When HfZrCoNi (Amm2) (-1% biaxial strain in the (001) plane) is calculated with PET-OMat-S (machine-learned potential), the lowest optical phonon frequency at Γ (imaginary shown as negative) is 107.3 cm^-1.